First-principles data

Q: What does DFT-r2SCAN give for AuBa₂ in P3̄m1 (+3% shear, axes [112̄0] and [0001])?
A: The density of states within about 0.2 eV of the Fermi level is 0.831 states/eV per atom, the mean Fermi velocity is 4.260 10⁵ m/s, the energy relative to the unstrained cell is 0.559 meV/atom and the shear stress is 0.120 GPa.

Q: What does MGGAC give for molybdenum diarsenide in C2/m ([001] axis strained by +4.5%, remaining dimensions unchanged)?
A: The density of states within about 0.2 eV of the Fermi level is 0.264 states/eV per atom.

Task: estimate the r2SCAN+SOC result for AgAuNi₂ in Fm3̄m.
Answer: density of states within about 0.2 eV of the Fermi level 1.045 states/eV per atom, largest spin moment on one atom 0.378 μB and largest orbital moment on one atom, in size 0.050 μB

Task: estimate the r2SCAN+SOC result for RuTi₅ in Cmmm (ε_[100] = +3%, uniaxial).
Answer: density of states within about 0.2 eV of the Fermi level 1.147 states/eV per atom, energy relative to the unstrained cell 8.208 meV/atom and uniaxial stress, positive in tension 5.481 GPa